First-principles data

cubic boron monoarsenide (space group F-43m, no. 216), (311) face
functional: r2SCAN+rVV10
remark: may be polar
specific surface energy: 2.14 J/m2

Sc4Zr5S9 (space group P-6m2), (10-12) surface
functional: r2SCAN+rVV10
specific surface energy: 1.60 J/m2

orthorhombic F6Hg2Pb (space group Immm, no. 71), (121) face
functional: r2SCAN meta-GGA
specific surface energy: 0.31 J/m2

Cu3Au-type Pt3V, (111) face
functional: r2SCAN meta-GGA
specific surface energy: 1.93 J/m2

cubic IrMn7 (space group Fm-3m, no. 225), (110) face
functional: r2SCAN meta-GGA
specific surface energy: 1.94 J/m2

Ni9Ge (space group P4/m), (001) surface
functional: DFT (PBEsol)
specific surface energy: 2.48 J/m2

orthorhombic LiMo2N4Ni (space group Pbcm, no. 57), (001) face
functional: DFT (PBEsol)
specific surface energy: 2.01 J/m2

rhombohedral Cl3GaMg (space group R-3c, no. 167), (01-15) face
functional: r2SCAN meta-GGA
specific surface energy: 0.20 J/m2

orthorhombic B3CoTa3 (space group Cmcm, no. 63), (011) face
functional: r2SCAN meta-GGA
specific surface energy: 3.80 J/m2

tetragonal O4RuW (space group P-421m, no. 113), (001) face
functional: r2SCAN meta-GGA
specific surface energy: 1.59 J/m2

monoclinic GeSn2 (space group C2/m, no. 12), (30-1) face
functional: r2SCAN meta-GGA
specific surface energy: 0.82 J/m2

tetragonal Au4CuNiPd2 (space group P4/mmm, no. 123), (113) face
functional: DFT (PBEsol)
specific surface energy: 1.46 J/m2

CdSnSb2 (space group I-42d), (111) surface
functional: r2SCAN+rVV10
specific surface energy: 0.62 J/m2

ZrTaCo2 (space group P21/m), (210) surface, no spin
functional: DFT (PBEsol)
specific surface energy: 2.25 J/m2

hexagonal-diamond Ge (space group P63/mmc), (11-20) surface
functional: r2SCAN meta-GGA
specific surface energy: 1.03 J/m2
expt.: Ge (Fd-3m): surface energy 1.06 J/m² ({111} implied)

cubic Cs4I3Si (space group I-43m, no. 217), (310) face
functional: r2SCAN meta-GGA
remark: perhaps lowered by a distortion
specific surface energy: 0.10 J/m2

orthorhombic Hf2NTi (space group Immm, no. 71), (001) face
functional: r2SCAN meta-GGA
specific surface energy: 2.29 J/m2

tetragonal dithorium triselenide (space group P42/nmc, no. 137), (103) face
functional: r2SCAN meta-GGA
specific surface energy: 0.62 J/m2

tetragonal BrCl4P (space group P4/nmm, no. 129), (221) face
functional: r2SCAN+rVV10
specific surface energy: 0.20 J/m2

C40 CrSi2 (space group P6222), (10-11) surface, no spin
functional: r2SCAN meta-GGA
remark: may be polar
specific surface energy: 2.34 J/m2

tetragonal CdNa2O4Si (space group I-42m, no. 121), (110) face
functional: r2SCAN meta-GGA
specific surface energy: 0.82 J/m2

orthorhombic Co2NiSi3V3 (space group Amm2, no. 38), (140) face
functional: r2SCAN meta-GGA
specific surface energy: 2.47 J/m2

cubic CoH6Na2V (space group Fm-3m, no. 225), (100) face
functional: r2SCAN+rVV10
specific surface energy: 0.84 J/m2

tetragonal Al4Co8Fe3Zr (space group I4/mmm, no. 139), (102) face
functional: r2SCAN meta-GGA
specific surface energy: 2.33 J/m2

tetragonal Fe4NbSn2Zr (space group P4/mmm, no. 123), (211) face
functional: r2SCAN+rVV10
specific surface energy: 2.13 J/m2

tetragonal C2Hf2NTa (space group P4/nmm, no. 129), (110) face
functional: r2SCAN meta-GGA
specific surface energy: 1.72 J/m2

trigonal HgMgSn2Sr2 (space group P3m1, no. 156), (10-11) face
functional: r2SCAN+rVV10
specific surface energy: 0.84 J/m2

orthorhombic BNO4 (space group Pbcm, no. 57), (010) face
functional: r2SCAN+rVV10
specific surface energy: 0.11 J/m2

monoclinic iron palladium (space group P21/m, no. 11), (210) face
functional: r2SCAN meta-GGA
specific surface energy: 1.69 J/m2

TcAs3 (space group Pnma), (201) surface
functional: r2SCAN meta-GGA
specific surface energy: 1.07 J/m2

tetragonal AsCu2S4Tl (space group I-42m, no. 121), (301) face
functional: r2SCAN+rVV10
remark: may be polar
specific surface energy: 0.35 J/m2

TcRu3 (space group Pmm2), (001) surface
functional: r2SCAN meta-GGA
specific surface energy: 3.00 J/m2